Calculated properties

compound	symmetry	method	result
Co₂GeS₄	No. 31	HSE06	calculated least direct gap 2.94 eV
BaCaSi	No. 189	SCAN	energy of formation -0.4 eV/atom
NaLiCdSiSe4	Pc	HSE06	calculated least direct gap 3.41 eV
CuPI5	P-42m	r2SCAN+rVV10	volume 40 Å³/atom
Y11Sb5O28	Pm	r²SCAN	bulk modulus 150 GPa
C₆₉N₄	No. 146	r2SCAN+rVV10	bulk modulus 159 GPa
BeMn2TeF4	P-4	r2SCAN+U	net moment 0.0 μB/atom
Sr₈Ni₄O₁₅	No. 12	r²SCAN	net moment 0.0 μB/atom